First-principles data

tetragonal KLaSn₂Te₆ in No. 123 by PET-OMAD-S (machine-learned potential) → c11 36.72 GPa, c12 36.33 GPa, c13 24.79 GPa, c33 56.86 GPa, c44 0.06 GPa